r2SCAN+rVV10 predicts that the (010) surface of Ag3Sn4Se8 (C2/m) has a γ_surf of 0.44 J m-2.
r²SCAN predicts that the (11-1) surface of Ra3La4O9 (Cc) has a γ_surf of 0.70 J m-2.
r²SCAN gives the (11-1) surface of PbMg16Ti7O32 (C2) (remark: may be polar) a γ_surf of 1.58 J m-2.
r²SCAN gives the (010) surface of AgZnInTe3 (Cm) a γ_surf of 0.27 J m-2.
r²SCAN predicts that the (331) surface of Heusler Co2VAl has a γ_surf of 2.98 J m-2.
r²SCAN predicts that the (001) surface of HfZr4O (C2/c) has a γ_surf of 2.07 J m-2.
r2SCAN+rVV10 gives the (211) surface of ZnGa2SiAs4 (I-42m) a γ_surf of 0.96 J m-2.
r2SCAN+U predicts that the (01-12) surface of Mn2FeCr3O8 (R-3m) has a γ_surf of 1.50 J m-2.
r²SCAN gives the (0001) surface of Ti3SnN2 (P6_3/mmc) a γ_surf of 1.46 J m-2.
r2SCAN+D4 predicts that the (011) surface of Y3C (Immm) has a γ_surf of 1.06 J m-2.
GGA-PBEsol gives the (001) surface of Zr8CO3 (C2/m) a γ_surf of 1.82 J m-2.
r²SCAN gives the (30-31) surface of WC-type vanadium nitride a γ_surf of 3.32 J m-2.
r²SCAN gives the (01-12) surface of TiTaN (P3m1) a γ_surf of 2.85 J m-2.
RPBE predicts that the (110) surface of Cd2InBi5 (C2/m) (remark: perhaps lowered by a distortion) has a γ_surf of 0.09 J m-2.
r²SCAN predicts that the (111) surface of HfNb2Mo (Fm-3m) has a γ_surf of 2.46 J m-2.
GGA-PBEsol predicts that the (10-11) surface of CaHf3N4 (P6_3/mmc) has a γ_surf of 2.06 J m-2.
r²SCAN predicts that the (103) surface of CaZn3Ga (I4mm) has a γ_surf of 0.94 J m-2.
r2SCAN+rVV10 gives the (001) surface of InSbS3 (Pnma) a γ_surf of 0.21 J m-2.
r2SCAN+rVV10 predicts that the (100) surface of chalcopyrite MgSnAs2 has a γ_surf of 0.84 J m-2.
r²SCAN gives the (021) surface of Th3RuTe2 (C2/m) a γ_surf of 0.90 J m-2.
r²SCAN predicts that the (011) surface of MnP-type NiSi (Pnma) (no spin) has a γ_surf of 1.73 J m-2.
r²SCAN predicts that the (111) surface of wolframite-type scandium niobate has a γ_surf of 1.27 J m-2.
r²SCAN gives the (001) surface of HfRhSi (Pnma) a γ_surf of 2.39 J m-2.
GGA-PBEsol gives the (100) surface of rhodium ditelluride (RhTe2) (Pa-3) a γ_surf of 0.58 J m-2.